| Crystal | Symmetry | System | Theory | Calculated band gap [eV] |
|---|---|---|---|---|
| Ir$_{3}$Fe | Pm$\bar{3}$m | ε_[001] = +1.6%, uniaxial | PBEsol+SOC | 0.0 |
| C$_{6}$F$_{4}$Cl$_{2}$ | P2$_{1}$/c | - | optB88-vdW | 3.7 |
| Al2SnTe | I-42d | on the lattice of Al2SnSe | DD-r2SCANH | 1.5 |
| ZnRu$_{4}$Ta$_{3}$ | R$\bar{3}$m | - | r2SCAN+SOC | 0.0 |